Calculated properties

[HSE06] h-BN (P63/mmc, hexagonal), pair made of carbon substituting for nitrogen and silicon substituting for boron (CN–SiB), at the measured lattice, charge +1, spin 1/2, about Cs symmetry, nucleus: B with 3 N at 1.44 to 1.46 Å, 2.79 Å from the atom with the most spin (remark: in a test radical the isotropic part was over 25% off the all-electron value): smallest-magnitude principal value of the ¹¹B hyperfine tensor = -0.49 MHz, intermediate-magnitude principal value of the ¹¹B hyperfine tensor = -1.82 MHz, principal ¹¹B hyperfine coupling constant with the largest absolute value = -2.63 MHz, core polarisation term of the ¹¹B isotropic HFCC = -0.85 MHz